| Formula | Space group | Theory | Remark | Result |
|---|---|---|---|---|
| Li4Sr4Bi3Sb | I4mm | hybrid DFT (HSE06) | - | Hill-averaged shear modulus GH 23.60 GPa; modulus of elasticity (Hill average) 57.03 GPa; mixing energy relative to LiSrBi and LiSrSb in the P4/nmm structure 1.275 meV atom⁻¹; Poisson's ratio (Voigt–Reuss–Hill average) 0.208; polycrystalline longitudinal sound velocity 3.443 km/s; vt (polycrystal) 2.090 km/s |
| tetragonal HfRhNiZn | No. 119 | MACE-MPA-0 (machine-learned potential) | - | Hill-averaged shear modulus GH 48.90 GPa; modulus of elasticity (Hill average) 133.8 GPa; elastic stiffness c11 215.6 GPa; elastic stiffness c12 124.9 GPa; elastic stiffness c13 161.5 GPa; elastic stiffness c33 200.3 GPa |
| rhombohedral Sc2InSe | No. 166 | SevenNet-0 (machine-learned potential) | doubtful: it relaxed to a cell whose proportions differ from the given one's by over 8% | Hill-averaged shear modulus GH 27.75 GPa; modulus of elasticity (Hill average) 74.07 GPa; elastic stiffness c11 98.51 GPa; elastic stiffness c12 44.58 GPa; elastic stiffness c13 72.39 GPa; elastic stiffness c33 122.3 GPa |
| cubic CrAsTe | No. 198 | PET-OMat-S (machine-learned potential) | - | Hill-averaged shear modulus GH 42.54 GPa; modulus of elasticity (Hill average) 106.2 GPa; elastic stiffness c11 140.1 GPa; elastic stiffness c12 35.51 GPa; elastic stiffness c44 37.03 GPa; Poisson's ratio (Voigt–Reuss–Hill average) 0.248 |
| tetragonal Y2Pt4AgAl3 | No. 115 | MACE-MPA-0 (machine-learned potential) | - | Hill-averaged shear modulus GH 24.34 GPa; modulus of elasticity (Hill average) 67.93 GPa; elastic stiffness c11 122.0 GPa; elastic stiffness c12 98.08 GPa; elastic stiffness c13 98.79 GPa; elastic stiffness c33 143.9 GPa |
| Sc3AlO | Pmmm | SevenNet-l3i5 (machine-learned potential) | doubtful: it relaxed to a cell whose proportions differ from the given one's by over 8% | Hill-averaged shear modulus GH 30.11 GPa; modulus of elasticity (Hill average) 80.11 GPa; Poisson's ratio (Voigt–Reuss–Hill average) 0.330; polycrystalline longitudinal sound velocity 5.898 km/s; vt (polycrystal) 2.970 km/s; Debye temperature from elastic wave velocities 383.4 K |
| Ba2SrNb2O8 | R-3m | SevenNet-l3i5+D3(BJ) (machine-learned potential) | - | Hill-averaged shear modulus GH 14.16 GPa; modulus of elasticity (Hill average) 39.89 GPa; elastic stiffness c11 92.81 GPa; elastic stiffness c12 40.60 GPa; elastic stiffness c13 65.33 GPa; elastic stiffness c33 188.5 GPa |
| Ca4Cu2S5O | C2/m | MACE-MPA-0 (machine-learned potential) | - | Hill-averaged shear modulus GH 26.28 GPa; modulus of elasticity (Hill average) 69.02 GPa; highest zone-center phonon frequency of the computed cell 419.0 cm⁻¹; Poisson's ratio (Voigt–Reuss–Hill average) 0.313; polycrystalline longitudinal sound velocity 5.456 km/s; vt (polycrystal) 2.846 km/s |
| cubic Mn4Rh8AlSi3 | No. 221 | SevenNet-0 (machine-learned potential) | - | Hill-averaged shear modulus GH 30.88 GPa; modulus of elasticity (Hill average) 88.52 GPa; highest zone-center phonon frequency of the computed cell 263.4 cm⁻¹; mixing energy relative to MnRh2Al and MnRh2Si in the Fm-3m structure 4.811 meV atom⁻¹; Poisson's ratio (Voigt–Reuss–Hill average) 0.433; polycrystalline longitudinal sound velocity 5.449 km/s |
| monoclinic ordered Ta0.25Nb0.75P | No. 8 | PET-OMAD-S (machine-learned potential) | - | Hill-averaged shear modulus GH 99.97 GPa; modulus of elasticity (Hill average) 251.2 GPa; highest zone-center phonon frequency of the computed cell 416.4 cm⁻¹; mixing energy relative to TaP and NbP in the Cmcm structure -0.515 meV atom⁻¹; Poisson's ratio (Voigt–Reuss–Hill average) 0.257; polycrystalline longitudinal sound velocity 6.135 km/s |
| MoFe4 | P-1 | EAM (force field) | - | Hill-averaged shear modulus GH 83.23 GPa; modulus of elasticity (Hill average) 217.0 GPa; elastic stiffness c11 290.0 GPa; elastic stiffness c12 108.9 GPa; elastic stiffness c13 150.3 GPa; elastic stiffness c33 259.9 GPa |
| tetragonal NbRuCu | No. 107 | SevenNet-l3i5 (machine-learned potential) | - | Hill-averaged shear modulus GH 60.28 GPa; modulus of elasticity (Hill average) 164.5 GPa; elastic stiffness c11 248.2 GPa; elastic stiffness c12 199.9 GPa; elastic stiffness c13 163.8 GPa; elastic stiffness c33 271.5 GPa |
| tetragonal VNi2Zn | No. 123 | PET-OMat-S (machine-learned potential) | - | Hill-averaged shear modulus GH 75.64 GPa; modulus of elasticity (Hill average) 197.4 GPa; elastic stiffness c11 281.4 GPa; elastic stiffness c12 91.86 GPa; elastic stiffness c13 132.8 GPa; elastic stiffness c33 237.6 GPa |
| tetragonal WFePt2 | No. 139 | MACE-MPA-0 (machine-learned potential) | - | Hill-averaged shear modulus GH 140.0 GPa; modulus of elasticity (Hill average) 360.6 GPa; elastic stiffness c11 410.8 GPa; elastic stiffness c12 238.3 GPa; elastic stiffness c13 191.8 GPa; elastic stiffness c33 483.3 GPa |
| TiV2Mn | Immm | MACE-MPA-0 (machine-learned potential) | - | Hill-averaged shear modulus GH 51.01 GPa; modulus of elasticity (Hill average) 139.1 GPa; Poisson's ratio (Voigt–Reuss–Hill average) 0.363; polycrystalline longitudinal sound velocity 6.124 km/s; vt (polycrystal) 2.839 km/s; Debye temperature from elastic wave velocities 400.5 K |
| orthorhombic ZnGeSbAs | No. 24 | DFT (r2SCAN) | - | Hill-averaged shear modulus GH 37.08 GPa; modulus of elasticity (Hill average) 92.40 GPa; highest zone-center phonon frequency of the computed cell 250.2 cm⁻¹; mixing energy relative to ZnGeAs2 and ZnGeSb2 in the I-42d structure 31.38 meV atom⁻¹; Poisson's ratio (Voigt–Reuss–Hill average) 0.246; polycrystalline longitudinal sound velocity 4.476 km/s |